{"formula": "Co₂NiPt", "sg": "#139", "case": "neutral platinum on the cobalt site (Pt(Co)), 36-site supercell, all Δμ = 0 relative to the elemental phases", "xc": "MACE-MPA-0 (machine-learned potential)", "E_f [eV]": 0.11}
{"formula": "LaNi4Si", "sg": "Cmmm", "case": "Hf substituting for La, 1 in 6", "xc": "r2SCAN", "unit cell dimension a [Å]": 5.139, "cell parameter along the b axis [Å]": 8.154, "unit-cell parameter c [Å]": 3.957, "⟨d⟩ from the doped site to its 18 NNs [Å]": 2.984, "relative change in volume per atom [%]": -2.218}
{"formula": "BaPd₂Sb₂Zr (11-20)", "sg": "#164", "case": "film thickness 9.1 Å", "xc": "HSE06", "calculated electronic band gap [eV]": 0.23}
{"formula": "infinite-layer CuO₂Sr", "case": "strontium-site molybdenum (Mo(Sr)), 1/8 substitution", "xc": "r²SCAN+D3(BJ)", "remark": "doubtful", "total spin magnetic moment of the cell [μB]": 2.029}
{"formula": "Ga₈S₃SeTe₄", "sg": "#6", "case": "tellurium-site phosphorus (P(Te)) (site 4 of 4), 1/8 substitution", "xc": "PBEsol+D3(BJ)", "remark": "doubtful: it includes the strain energy of another functional's geometry", "substitution energy E_sub [eV]": 0.84}
{"formula": "NbPdZn2", "sg": "P4/mmm", "case": "(110) surface, 4.1 Å film", "xc": "HSE06", "calculated electronic band gap [eV]": 0.00}
{"formula": "Au₄Mg₃Y₂", "case": "thin (10-10)-oriented layer, approximately 8 Å thick, indexed in the ordered unit cell, with Pd on the outermost Au sites", "xc": "r2SCAN", "WF [eV]": 3.18}
{"formula": "Co₂Ni₂TaZr₇", "sg": "#35", "xc": "SOGGA11", "remark": "doubtful: it includes the strain energy of another functional's geometry", "formation energy [eV/atom]": -0.28}
{"formula": "V2W5", "sg": "C2/m", "xc": "HSE06", "DOS near E_F (about ±0.2 eV) [states/eV per atom]": 0.357}
{"formula": "Br₆CsPbTl (11-20)", "sg": "#149", "case": "film thickness 11.3 Å", "xc": "r2SCAN", "IP [eV]": 6.67}
{"formula": "BiGaIn₆", "sg": "#123", "case": "indium-site mercury (Hg(In)) (next to 4 Ga and 8 In), 1/24 substitution", "xc": "PBEsol", "remark": "doubtful", "substitution energy E_sub [eV]": -0.18}
{"formula": "Cd₅STe₄ (100)", "sg": "#44", "case": "film thickness 9.0 Å", "xc": "HSE06", "avg. NN distance r_NN [Å]": 2.679, "film thickness measured between the outermost atomic centers [Å]": 7.441, "closest atom–atom distance [Å]": 2.483}
{"formula": "AgNiTe2", "sg": "R-3m", "case": "neutral O interstitial, 28-atom cell", "xc": "r²SCAN+rVV10", "DOS near E_F (about ±0.4 eV) [states/eV per atom]": 0.511}
{"formula": "Au₃BiIn₃Sb₂", "sg": "#156", "case": "gold-site gallium (Ga(Au)) (next to 4 In and 4 Sb), 1/12 substitution", "xc": "HSE06", "remark": "doubtful", "DOS near E_F (about ±0.4 eV) [states/eV per atom]": 0.364}
{"formula": "Al2AsSb", "sg": "R-3m", "case": "(010) surface, 5.7 Å film", "xc": "r2SCAN", "DOS near E_F (about ±0.2 eV) [states/eV per atom]": 0.704}
{"formula": "PdPt₁₄Ru", "sg": "#123", "case": "neutral ruthenium on the platinum site (Ru(Pt)) (site 2 of 5), 32-site supercell, all Δμ = 0 relative to the elemental phases", "xc": "PBEsol", "E_f [eV]": 0.39}
{"formula": "AsGaSZn (11-20)", "sg": "#160", "case": "film thickness 9.8 Å", "xc": "HSE06", "CBM depth below vacuum [eV]": 3.49}
{"formula": "CaGa₂Mg (110)", "sg": "#225", "case": "film thickness 7.3 Å", "xc": "PBEsol", "WF [eV]": 3.67}
{"formula": "Cd2Zn3S2Te3", "sg": "R3m", "case": "(11-20) surface, 8.4 Å film", "xc": "HSE06", "avg. NN distance r_NN [Å]": 2.500, "film thickness measured between the outermost atomic centers [Å]": 7.511, "closest atom–atom distance [Å]": 2.277}
{"formula": "AgS₂Y", "sg": "#19", "case": "yttrium-site zirconium (Zr(Y)), dopant: Zr, 25%", "xc": "TASK", "total spin magnetic moment of the cell [μB]": 1, "largest atomic spin magnetic moment [μB]": 0.557}
{"formula": "MoIrAl", "sg": "Imma", "case": "(001) surface, 11.2 Å film", "xc": "PBEsol", "DOS near E_F (about ±0.2 eV) [states/eV per atom]": 0.549}
{"formula": "AlCuPt₂", "sg": "#139", "xc": "LDA", "DOS near E_F (about ±0.2 eV) [states/eV per atom]": 0.235, "average band velocity magnitude at E_F [10⁵ m/s]": 9.680}
{"formula": "Hf₂S₄Se₂Ta", "sg": "#12", "xc": "r²SCAN+D3(BJ)", "average layer spacing d_avg [Å]": 6.055}
{"formula": "ZnN6", "sg": "P1", "case": "neutral Cl interstitial, 28-atom cell", "xc": "LDA", "total spin magnetic moment of the cell [μB]": 0.999, "largest atomic spin magnetic moment [μB]": 0.192}